DFT results

## CoMoW2 (space group R-3m)
DFT (r2SCAN) results
enthalpy of formation: 0.4 eV atom⁻¹